Computed values

r²SCAN+rVV10 run on Sr2SiSe4 (P21, #4) finished: frequency of the softest optical mode at the Brillouin-zone center = 51 cm⁻¹, highest zone-centre phonon wavenumber with the longitudinal-optical (LO) correction = 456 cm⁻¹
r²SCAN+rVV10 run on BiSbBr4Cl2 (C2, #5) finished: frequency of the softest optical mode at the Brillouin-zone center = -25 cm⁻¹, highest zone-centre phonon wavenumber with the longitudinal-optical (LO) correction = 241 cm⁻¹
r²SCAN+rVV10 run on ScO(OH) (Cmc21, #36) finished: frequency of the softest optical mode at the Brillouin-zone center = 178 cm⁻¹, highest zone-centre phonon wavenumber with the longitudinal-optical (LO) correction = 3377 cm⁻¹
r²SCAN+rVV10 run on PbMg2I6 (P-3m1, #164) finished: frequency of the softest optical mode at the Brillouin-zone center = 13 cm⁻¹, highest zone-centre phonon wavenumber with the longitudinal-optical (LO) correction = 275 cm⁻¹